reidite (zirconium silicate), at 16 GPa | PBEsol | median optical transition energy E_med: 9.716 eV
orthorhombic cesium lead bromide, -2.4% uniaxial strain along [010] | MGGAC | median optical transition energy E_med: 7.143 eV
Ba3ZnAs2O in P4/mmm | PBEsol | median optical transition energy E_med: 3.438 eV
tetragonal strontium stannate in I4/mcm, at 6 GPa | LDA | median optical transition energy E_med: 8.995 eV
osmium tetroxide in C2/c, at 1.5 GPa | LAK | median optical transition energy E_med: 6.590 eV
ordered BeZnS0.5Te1.5 in Pmm2, at 2 GPa | TASK | median optical transition energy E_med: 6.522 eV
CoH6NaRb2 in P-3m1, +3.6% shear strain between [0001] and [1-100] | rMS-RPBEl | median optical transition energy E_med: 7.100 eV | strain energy: 0.301 meV atom⁻¹ | τ_shear: 0.160 GPa
NaZrPO5 in C2/c, +3.6% biaxial strain in the (001) plane | r2SCAN | median optical transition energy E_med: 10.21 eV | strain energy: 15.78 meV atom⁻¹ | mean in-plane stress (negative in compression): 5.516 GPa